DFT results

Calculations on ULaKS4 (Imma) with r2SCAN+rVV10 yield an EFG tensor eigenvalue Vzz for K of 0.44 ×10²¹ V/m², a η of the EFG at K of 0.81, a magnitude of e²qQ/h at the K site of 0.642 MHz, a highest-frequency K NQR line of 0.354 MHz, an EFG tensor eigenvalue Vzz for La of -12.2 ×10²¹ V/m² and a η of the EFG at La of 0.32. With DFT (r2SCAN), we obtain for the 189Os Mössbauer spectrum of OsWV2 (Fm-3m) an Os isomer shift relative to a ¹⁸⁹Ir source of -1.38 mm/s and an Os quadrupole interaction eQV_zz of 0.00 mm/s. Calculations on Ga2NiCe (Cmmm) with DFT (r2SCAN) yield an average Bader charge of Ce of 1.47 e, an average Bader charge of Ni of -0.66 e and an average Bader charge of Ga of -0.40 e. With DFT (r2SCAN), we obtain for Sn3Y10Te3 (P-62m) a compression modulus of 64 GPa.